Calculated properties

Formula  System  Functional  Remark  Result
amorphous In-Ga oxide (In:Ga = 1:1)  In atom (bonded to 6 O; to 5 O without the defect; 3.90 Å from the defect) at an O vacancy holding one H (charge -1; as H on metal; the missing O was bonded to 1 In and 2 Ga; nearest metals In at 1.5 Å, Ga at 1.7 Å, Ga at 2.7 Å, Ga at 3.5 Å and In at 3.7 Å)  r²SCAN  such values missed their lab check, which had only other elements; a learned potential made the glass; metals trap two of the electrons, and in HSE06 such forms are almost never as stable as charge +1  ¹¹⁵In NMR quadrupolar coupling parameter C_Q 242 MHz; EFG asymmetry parameter η 0.26
amorphous InGaZnO4 of low density (4.75 g/cm³)  In atom (bonded to 5 O; 3.55 Å from the defect) at an O vacancy (charge 0; the missing O was bonded to 2 In, 1 Ga and 1 Zn; nearest metals Zn at 1.8 Å, Ga at 1.9 Å, In at 2.6 Å, In at 2.6 Å and Ga at 3.3 Å)  r²SCAN  such values missed their lab check, which had only other elements; a learned potential made the glass  ¹¹⁵In NMR quadrupolar coupling parameter C_Q 97 MHz; EFG asymmetry parameter η 0.69
glassy In₂O₃  In atom (bonded to 6 O; to 5 O without the defect; 3.47 Å from the defect) at an O vacancy (charge +2; the missing O was bonded to 4 In; nearest metals In at 1.9 Å, In at 2.3 Å, In at 2.6 Å, In at 2.8 Å and In at 3.0 Å)  LAK on r²SCAN geometries  such values missed their lab check, which had only other elements; a learned potential made the glass  ¹¹⁵In NMR quadrupolar coupling parameter C_Q 317 MHz
amorphous multicomponent oxide with In, Ga and Zn cations in a mole ratio of 10:1:1  In atom (bonded to 6 O at 2.10 to 2.28 Å), defect-free, melt-quenched sample 2  HSE06 on r²SCAN geometries  such values missed their lab check, which had only other elements; a learned potential made the glass  ¹¹⁵In NMR quadrupolar coupling parameter C_Q 84 MHz
amorphous multicomponent oxide with In, Ga and Zn cations in a mole ratio of 3:1:1  In atom (bonded to 5 O at 2.06 to 2.27 Å), defect-free, melt-quenched sample 3  r²SCAN  such values missed their lab check, which had only other elements; a learned potential made the glass; the sign means little, as η is near 1  ¹¹⁵In NMR quadrupolar coupling parameter C_Q 242 MHz; EFG asymmetry parameter η 1
In-Zn-O in the amorphous phase (In:Zn at. ratio 2:1)  In atom (bonded to 5 O; 2.62 Å from the defect) at interstitial H (charge +1; as a hydroxyl; nearest metals Zn at 2.4 Å, Zn at 2.5 Å, In at 2.6 Å, In at 2.7 Å and In at 2.9 Å)  HSE06 on r²SCAN geometries  such values missed their lab check, which had only other elements; a learned potential made the glass  ¹¹⁵In NMR quadrupolar coupling parameter C_Q 205 MHz
amorphous In-Ga oxide (In:Ga = 3:1)  In atom (bonded to 6 O; 3.78 Å from the defect) at an O vacancy (charge +2; the missing O was bonded to 2 In and 2 Ga; nearest metals In at 2.2 Å, Ga at 2.4 Å, In at 2.5 Å, Ga at 2.6 Å and Ga at 3.4 Å)  LAK on r²SCAN geometries  such values missed their lab check, which had only other elements; a learned potential made the glass; includes a lasting rearrangement of the glass  ¹¹⁵In NMR quadrupolar coupling parameter C_Q 168 MHz
amorphous In-Ga-Zn oxide (In:Ga:Zn = 5:1:3)  In atom (bonded to 6 O at 2.11 to 2.26 Å), defect-free, quenched sample 1  HSE06 on r²SCAN geometries  such values missed their lab check, which had only other elements; a learned potential made the glass  ¹¹⁵In NMR quadrupolar coupling parameter C_Q 70 MHz
amorphous multicomponent oxide with In, Ga and Zn cations in a mole ratio of 4:1:1  In atom (bonded to 5 O; 2.72 Å from the defect) at interstitial H (charge -1; as a hydroxyl; nearest metals In at 2.5 Å, Zn at 2.6 Å, In at 2.7 Å, In at 2.7 Å and In at 3.0 Å)  LAK on r²SCAN geometries  such values missed their lab check, which had only other elements; a learned potential made the glass; it may ionize in a larger cell; metals trap two of the electrons, and in HSE06 such forms are almost never as stable as charge +1  ¹¹⁵In NMR quadrupolar coupling parameter C_Q -334 MHz
amorphous multicomponent oxide with In, Ga and Zn cations in a mole ratio of 2:1:1  In atom (bonded to 5 O; 3.63 Å from the defect) at interstitial H (charge -1; as a hydroxyl; nearest metals Zn at 2.5 Å, Zn at 2.6 Å, Ga at 2.7 Å, In at 2.8 Å and Ga at 3.0 Å)  LAK on r²SCAN geometries  such values missed their lab check, which had only other elements; a learned potential made the glass; the structure isn't a minimum in HSE06; metals trap two of the electrons, and in HSE06 such forms are almost never as stable as charge +1; includes a lasting rearrangement of the glass; the sign means little, as η is near 1  ¹¹⁵In NMR quadrupolar coupling parameter C_Q 167 MHz
amorphous multicomponent oxide with In, Ga and Zn cations in a mole ratio of 2:3:1  In atom (bonded to 6 O; 3.74 Å from the defect) at an O vacancy holding one H (charge -1; as H on metal; the missing O was bonded to 1 In and 2 Ga; nearest metals Ga at 1.6 Å, Ga at 2.2 Å, In at 2.5 Å, Ga at 2.7 Å and Ga at 3.5 Å)  HSE06 on r²SCAN geometries  such values missed their lab check, which had only other elements; a learned potential made the glass; it may ionize in a larger cell; metals trap two of the electrons, and in HSE06 such forms are almost never as stable as charge +1  ¹¹⁵In NMR quadrupolar coupling parameter C_Q 318 MHz
amorphous multicomponent oxide with In, Ga and Zn cations in a mole ratio of 1:1:2  In atom (with a share of the trapped electrons; neighbours O at 2.16, 2.23, 2.34 and 2.62 Å; nearest metal Zn at 2.73 Å; 3.13 Å from the defect) at interstitial H (charge -1; as a hydroxyl; nearest metals Zn at 2.4 Å, Ga at 2.6 Å, Ga at 2.7 Å, Zn at 3.0 Å and Ga at 3.0 Å)  LAK on r²SCAN geometries  such values missed their lab check, which had only other elements; a learned potential made the glass; metals trap two of the electrons, and in HSE06 such forms are almost never as stable as charge +1  ¹¹⁵In NMR quadrupolar coupling parameter C_Q -414 MHz; EFG asymmetry parameter η 0.28
amorphous multicomponent oxide with In, Ga and Zn cations in a mole ratio of 1:1:4  In atom (bonded to 6 O at 2.11 to 2.27 Å), defect-free, melt-quenched sample 4  r²SCAN  such values missed their lab check, which had only other elements; a learned potential made the glass  ¹¹⁵In NMR quadrupolar coupling parameter C_Q 113 MHz; EFG asymmetry parameter η 0.73
amorphous In-Zn oxide (In:Zn = 5:1)  In atom (bonded to 6 O; 3.96 Å from the defect) at an O vacancy holding one H (charge +1; as H on metal; the missing O was bonded to 4 In and 1 Zn; nearest metals Zn at 1.9 Å, In at 2.4 Å, In at 2.6 Å, In at 2.8 Å and In at 2.8 Å)  HSE06 on r²SCAN geometries  such values missed their lab check, which had only other elements; a learned potential made the glass  ¹¹⁵In NMR quadrupolar coupling parameter C_Q -189 MHz
amorphous multicomponent oxide with In, Ga and Zn cations in a mole ratio of 5:1:6  In atom (bonded to 5 O; 3.82 Å from the defect) at an O vacancy holding one H (charge -1; as H on metal; the missing O was bonded to 2 In and 2 Zn; nearest metals In at 1.6 Å, In at 1.9 Å, In at 2.5 Å, Zn at 2.5 Å and Zn at 2.8 Å)  HSE06 on r²SCAN geometries  such values missed their lab check, which had only other elements; a learned potential made the glass; it may ionize in a larger cell; metals trap two of the electrons, and in HSE06 such forms are almost never as stable as charge +1; includes a lasting rearrangement of the glass  ¹¹⁵In NMR quadrupolar coupling parameter C_Q 246 MHz
amorphous multicomponent oxide with In, Ga and Zn cations in a mole ratio of 3:1:2  In atom (bonded to 5 O; 3.12 Å from the defect) at interstitial H (charge +1; as a hydroxyl; nearest metals In at 2.6 Å, In at 2.6 Å, In at 2.7 Å, In at 3.1 Å and In at 3.3 Å)  LAK on r²SCAN geometries  such values missed their lab check, which had only other elements; a learned potential made the glass  ¹¹⁵In NMR quadrupolar coupling parameter C_Q -361 MHz